cubic HfO2(111)/BeP2(11-1) | r2SCAN+rVV10 with HSE06 band edges | valence offset (film less substrate): -3.21 eV | conduction offset (film less substrate): 0.68 eV
R-3c TeO3(01-12) on P42/nmc ZrO2(001) | r2SCAN+rVV10 with HSE06 band edges | valence offset (film less substrate): -0.66 eV | conduction offset (film less substrate): -3.20 eV
Ta3Pt on a HfSiO4 substrate | r2SCAN with HSE06 band edges (remark: a learned potential made the glass; doubtful) | hole barrier: 4.513 eV
Bi2GeTe4(0001)/SrV2O6(100) | r2SCAN+rVV10 with HSE06 band edges | valence offset (film less substrate): 3.53 eV